Computed values

Q: What does transition-state theory on optB88-vdW//r²SCAN+rVV10 give for tricarbonyl(trimethylenemethane)ruthenium adsorbed on a full inhibitor layer of butanethiol (bound by BuSH + F* → C4H9S* + HF; 4.2 per nm²), less one molecule per cell, on non-crystalline HfO2 with an areal fluorine density of 6.7 atoms nm⁻² (surface cell area 1.19 nm², p = 10 Pa) (remark: not checked against measurements; one patch of a glass that a learned potential made; the slab has a lower form; with estimated vibrations)?
A: The common logarithm of the fraction of sites occupied by the intact molecule at equilibrium at 250 °C, disregarding reactions is -5.4.